When perovskite CaTiO3 with 1 Na for Ca and 1 Nb for Ti in 8 formula units (one quasi-random cell, stress-free, space group P1, pseudocubic axes a ≤ b ≤ c) is calculated with r²SCAN+rVV10 (remark: not checked against measurements), the lattice constant a is 3.813 Å, the lattice constant b is 3.818 Å, the lattice constant c is 3.830 Å and the volume per formula unit is 55.76 Å³. When layered hexagonal Zn₀.₆₇Mg₀.₃₃O, held flat, with Ce substituted on 4.17% of cation sites and 4.17% of cation sites left vacant for charge compensation (cell and ions relaxed to zero stress, single Zn₂₈Mg₁₆Ce₂O₄₈ SQS cell) is calculated with LDA (remark: not checked against measurements), the lattice constant a is 3.427 Å and the lattice constant c is 4.351 Å. We ran PBEsol on a (111) superlattice of perovskite BaTiO3 and BaSnO3 (2 and 2 cation planes in turn, stress-free, space group R-3m, pseudocubic axes a ≤ b ≤ c) (remark: not checked against measurements) and found that its lattice constant a is 4.046 Å, its lattice constant b is 4.046 Å, its lattice constant c is 4.046 Å, its volume per formula unit is 66.22 Å³ and its mean bond angle at the anions that join octahedra is 179.9 degrees. We ran PBEsol on held-flat layered hexagonal ZnO with S on the anion site at 4.17% occupancy (Zn₄₈O₄₆S₂ supercell, zero stress) (remark: not checked against measurements) and found that its lattice constant a is 3.425 Å and its lattice constant c is 4.564 Å. We ran r²SCAN+rVV10 on perovskite BaZrO₃ with 2 substitutional La_Ba and 1 V_Ba in 8 formula units (unstressed, most stable arrangement identified, Pm space group, pseudo-cubic notation with a ≤ b ≤ c) (remark: not checked against measurements) and found that its lattice constant a is 4.147 Å, its lattice constant b is 4.147 Å, its lattice constant c is 4.159 Å, its volume per formula unit is 71.52 Å³, its mean bond angle at the anions that join octahedra is 164.2 degrees and its largest deviation of a cell angle from 90° is 0.1 degrees. We ran r2SCAN on rock salt GaN with Li on 4.17% of the cation sites and Ta on 4.17% of the cation sites (stress-free, one quasi-random Ga44Li2Ta2N48 cell) (remark: not checked against measurements) and found that its lattice constant a is 4.235 Å. We ran r²SCAN+rVV10 on layered hexagonal (held flat) Al0.75Sc0.25N with Mg on 4.17% of the cation sites and Zr on 4.17% of the cation sites (stress-free, one quasi-random Al32Sc12Zr2Mg2N48 cell) (remark: not checked against measurements) and found that its lattice constant a is 3.426 Å and its lattice constant c is 4.290 Å. When rutile-structured TiO₂ with 2 scandium substituted for titanium and 1 missing oxygen atom per 8 formula units (lowest arrangement found, (110) film clamped to the lattice of RuO2, space group Imm2, the ideal rutile cell's axes a ≤ b) is calculated with LDA (remark: not checked against measurements; for one orientation of the dopants; the film keeps a shear from its dopants' order), the lattice constant a is 4.524 Å, the lattice constant b is 4.524 Å and the lattice constant c is 3.079 Å.